Q: What does r²SCAN+rVV10 give for AgGa5Se8 (space group I-4)?
A: The cell volume per atom is 24.4 Å3/atom.